Calculated properties

PbTaSe2 (space group P-6m2) (r2SCAN structure) was studied in LAK + Boltzmann transport with a constant mean free path (remark: the same calculation in r2SCAN missed its lab check; the lattice has imaginary phonons at 295 K in one or more functionals; a component's sign depends on the scattering that is assumed; so anisotropic that a polycrystal's value can lie far from the mean), where its ordinary Hall coefficient R$_{0}$ at 295 K in a weak field parallel to a (negative for electron-like carriers) equals 5.04 ×10⁻¹⁰ m³/C, its weak-field ordinary Hall constant at 295 K for a c-axis field (positive if hole-like) equals 3.15 ×10⁻¹⁰ m³/C and its directional mean of the ordinary Hall coefficient for ω$_{cτ}$ ≪ 1 at 295 K (R$_{H}$ < 0 for electrons) equals 4.42 ×10⁻¹⁰ m³/C.
Within r2SCAN + Boltzmann transport with a constant mean free path, NiAs-type PtSb (r2SCAN structure) (remark: this method missed its lab check) is found to have an ordinary Hall coefficient R$_{0}$ at 295 K in a weak field parallel to a (negative for electron-like carriers) of -1.10 ×10⁻¹⁰ m³/C, a weak-field ordinary Hall constant at 295 K for a c-axis field (positive if hole-like) of -2.32 ×10⁻¹⁰ m³/C and a directional mean of the ordinary Hall coefficient for ω$_{cτ}$ ≪ 1 at 295 K (R$_{H}$ < 0 for electrons) of -1.51 ×10⁻¹⁰ m³/C.